Calculated properties

SnGe₃Si₃C in Pm
functional: r2SCAN
avg. distance from Ge to its 4 NNs: 2.376 Å
avg. distance from Sn to its 4 NNs: 2.474 Å

Au₆Pd₂Cr in C2/m, (001) slab, 12.1 Å thick film
functional: PBEsol
remark: not the ground state
magnetic moment per atom: 0.4 μB per atom

Ga₂Cu₅Au in I4/mmm, nickel-for-copper substitution (Ni_Cu) (next to 8 Cu and 4 Ga), 1 out of 20
functional: r2SCAN
density of states N(E) averaged over approximately E_F ± 0.4 eV: 0.300 states/eV per atom

FeRuP₄ in P2/m, (110) slab, 4.9 Å thick film
functional: PBEsol
surface energy σ: 1.0 J m-2